Cu (111), bare, reaction C12H28NSi* → CH2* + C11H26NSi* at a full inhibitor layer of (dimethylamino)dimethyl(octyl)silane (bound by SiMe2(nOct)(NMe2) → SiC12H28N* + ½ H2; 1.3 per nm²), supercell area of 1.48 nm² by rev-vdW-DF2//r²SCAN+rVV10 (remark: r2SCAN+rVV10 missed its lab check on layers' densities and losses; counts from a higher form of the layer; the products may lie far above their lowest places) → reaction energy (to the adsorbed products) 1.42 eV